Simulation summary

At the r2SCAN level, CrTi2O5 (C2/c) shows a ΔE<sub>f</sub> of -3.00 eV atom⁻¹.

At the r²SCAN+rVV10 level, FrSb<sub>3</sub>F<sub>10</sub> (No. 8) shows a V/N of 19.1 Å^3/atom.

At the r²SCAN+rVV10 level, LiInTeSe (No. 24) shows a compression modulus of 32 GPa.

At the r²SCAN+U+rVV10 level, vanadium(III) fluoride (No. 167) shows a mass per unit volume of 3.75 g/cm3 and an energy above the convex hull of competing phases of -133 meV atom⁻¹. As measured, it has a density of 3.363 g/cm³ (hexagonal).